crystal	symmetry	theory	result	measured
anticotunnite Li2O	-	DFT-r2SCAN	shear modulus of elasticity 50.4 GPa; elastic modulus 125 GPa	Li2O (Fm-3m): Young's modulus 140 GPa (ceramic)
RbKTe	P63/mmc	DFT-r2SCAN	V/N 40 Å³/atom	-
F3Sc	Pm-3m, No. 221	DFT-PBE	ΔHf -4.0 eV/atom	formation enthalpy -1629.2 kJ/mol (298 K)
Ag2F4MnO	P4/m, No. 83	r2SCAN+U	largest atomic magnetic moment 2.39 Bohr magnetons; saturation magnetization 0.00 T; ferromagnetic stabilization energy relative to the lowest competing magnetic order -95 meV per magnetic atom	-
C2EuN3Ta4	P6_3mc, No. 186	DFT-r2SCAN	shear modulus of elasticity 167 GPa; elastic modulus 418 GPa	-
In2Se4Sr	I422, No. 97	DFT-r2SCAN	net magnetic moment μ 0.0 μ_B/atom	-
C3CoN3Sr3	P6_3/m, No. 176	DFT-r2SCAN	ΔHf -0.7 eV/atom	-
CaO6Sr3Ti	R-3c, No. 167	DFT-r2SCAN	calculated bandgap energy 3.5 eV	-
B82 InNi2	-	DFT-r2SCAN	calculated density 9.45 g/cm^3; energy above the lowest-energy combination of other phases 138 meV/atom; cohesive energy 3.91 eV/atom; density of states at the Fermi energy 0.49 per eV per atom	-
Br2GeLu2	R-3m, No. 166	r2SCAN+rVV10	ΔHf -1.6 eV/atom	-
Ba4Fe3ZrO12	P4/mmm	DFT-r2SCAN	calculated density 6.42 g/cm^3; energy above the lowest-energy combination of other phases 61 meV/atom; cohesive energy 5.63 eV/atom; density of states at the Fermi energy 0.07 per eV per atom	-
AlLi5Si2	P-4m2, No. 115	DFT-PBE	V/N 14 Å³/atom	-